Calculated properties

Compound  Symmetry  Case  Theory  Remark  Result
Li8PbO6  R-3, no. 148  Sm replacing Pb  r²SCAN with HSE06 band edges  further charges may be stable  E_ZPL (electron capture, initial charge 0) 2.61 eV; Franck-Condon shift dFC for capture of an electron by a center of charge 0 0.82 eV; mean energy of the phonons coupled to electron capture by a center of charge 0 71 meV; lower-bound estimate of the Huang–Rhys parameter S for electron trapping in charge state 0 11.5; classical ΔEb for nonradiative electron capture at charge 0 0.97 eV; peak emission energy Eem for electron capture at charge 0 (if radiative) 1.79 eV
alpha-As2Se3  -  Ge replacing As, site 4e at 0.37 0.2 0.76  r²SCAN+rVV10 with HSE06 band edges  -  unpaired electron count at charge +1 0.00; unpaired electron count at charge 0 1; unpaired electron count at charge -1 0.00
tetragonal SrTiO3  -  Ta diffusing interstitially, q = +5  r2SCAN  -  Em (3D) 3.54 eV
CaGa2S4  Fddd  interstitial S  r²SCAN with HSE06 band edges  -  trap level Et − Ev (2+/0) 0.81 eV; trap depth Ec − Et (2+/0) 3.14 eV; trap level Et − Ev (0/2−) 2.31 eV; trap depth Ec − Et (0/2−) 1.64 eV